formula & symmetry & method & cell volume per atom [Å³/atom] \\
\hline
Tl4Te3Se & I4/mcm & r2SCAN+rVV10 & 31.1 \\